At the r2SCAN+SOC level, Sn3In3Ag2 (C222) shows a volume per atom of 24.1 Å3/atom.
According to BEEF-vdW, a (11-20)-oriented Zn3HgSTe3 surface (P3m1) (8.5 Å slab) has an EA of 4.07 eV.